| Formula | Space group | System | experiment | Theory | Remark | Result |
|---|---|---|---|---|---|---|
| GeN₄Si₂ | P2₁/m | (010) face, slab thickness = 7.4 Å | - | DFT (PBEsol) | - | calculated energy band gap 1.00 eV |
| Co3Mn | Pm-3m | - | - | MEAM (force field) | - | cell volume per atom 11.2 A^3/atom |
| Hf₂N₈Si₃Zr | P1 | - | - | DFT (PBEsol) | - | mean clamped-ion dielectric constant 6.873; n_avg (long-wavelength limit, mean over directions) 2.622 |
| Al₆AsP₅ | P3m1 | neutral phosphorus vacancy (VP) (site 2 of 5), 48-site supercell | - | DFT (PBEsol) | - | average outward displacement of the defect's nearest neighbors -0.204 angstrom; largest displacement of a host atom 0.557 angstrom |
| AgBr₅ClInRb₂ | I4mm | - | - | PET-MAD-S 1.6 (machine-learned potential) | - | highest Gamma-point phonon wavenumber of the calculated cell 239.6 cm^-1 |
| 1T-Cl₂Fe | - | - | - | rev-vdW-DF2 | - | calculated energy band gap 0.00 eV |
| ordered Al₀.₇₅Ga₀.₂₅P | P4̄3m | - | - | PBEsol+D3(BJ) | - | cell volume per atom 20.1 A^3/atom |
| SSnTe | P3m1 | isolated sheet, 3-layer slab | - | r2SCAN+D3(BJ) | - | density of electronic states g(E) within roughly 0.2 eV on either side of the Fermi level 0.238 states/eV per atom |
| BiCu₃Sn₂ | P3̄m1 | - | - | DFT (PBE) | - | a-axis length 4.274 angstrom; lattice constant c 15.39 angstrom |
| CaMnSi | P4/nmm | Ga substituting for Si, 1 in 8 | - | DFT-LDA | doubtful: it includes the strain energy of another functional's geometry | substitutional energy 0.74 eV |
| HLiO | P4/nmm | - | formation enthalpy -487.23 kJ/mol (298 K) | PBEsol+D3(BJ) | - | E_f -1.65 eV atom⁻¹ |
| PdSi₂Ti | Pmn2₁ | - | - | DFT (PBEsol) | - | density of electronic states g(E) within roughly 0.2 eV on either side of the Fermi level 0.434 states/eV per atom |